crystal & symmetry & system & theory & energy difference ΔE with respect to the unstrained lattice [meV/atom] & average in-plane normal stress (+ tensile, − compressive) [GPa] \\
\hline
silicon(IV) oxide & C2/c & -2.25% (001) biaxial strain & DFT-PBEsol & 3.554 & -1.996 \\